First-principles data

Crystal & System & Theory & Remark & Shortest Au-Au bond distance [Å] & Length of the longest gold–gold bond [Å] & Au–Mo bond length to the adsorbate [Å] \\
\hline
bare Au(111) slab & surface Au atom (bonded to 9 Au, and to Mo of the adsorbate; level with the adsorbate-free surface's top heavy atom; one of 2 alike) beside the adsorbed product of the step MoO2Cl2 → MoO2Cl* + Cl*, surface coverage 0.86 nm⁻² & r²SCAN+rVV10 & the real surface's full reconstruction is left out; the product may have lower forms & 2.80 & 2.97 & 2.95 \\